1. trigonal HgBe₃S₃Se (space group P3m1): MGGAC conduction-band effective mass 0.47 mₑ